{"formula": "monoclinic Nb2PdSeTe5", "sg": "Cm", "xc": "HISS", "remark": "doubtful: it includes the strain energy of another functional's geometry", "energy of mixing from PdNb2Se6 and PdNb2Te6 in the C2/m structure [meV/atom]": 5.607}